Calculated properties

YTi2Pd8 (space group C2/m, monoclinic) by r2SCAN meta-GGA → Y 4d partial density of states at the Fermi level per eV per Y atom 0.51, Ti 3d partial density of states at the Fermi level per eV per Ti atom 1.17, Pd 4d partial density of states at the Fermi level per eV per Pd atom 0.21
CsCl-type MgRh (space group Pm-3m, cubic) by r2SCAN meta-GGA → mean Bader charge on magnesium atoms 1.58 e, mean Bader charge on rhodium atoms -1.58 e